DFT results

When a parallel bilayer of CdI2-type ZnBr2 on ZrSe2 midway between AbC AbC and AbC BcA stacking (sites lettered from the bottom, anions in capitals, strained to a common lattice) is calculated with rev-vdW-DF2 (remark: not checked against measurements), the electrostatic potential step (vacuum above minus below) is 98.2 mV. We ran HSE06-D3(BJ) on r2SCAN+rVV10 geometries on a heterobilayer of HfSSe over ZrS2, stacked AbC BaC, with atomic planes S, Hf, Se from the bottom up in the upper layer (sites lettered from the bottom, anions in capitals, strained to a common lattice) (remark: not checked against measurements) and found that its electrostatic potential step (vacuum above minus below) is -43.4 mV.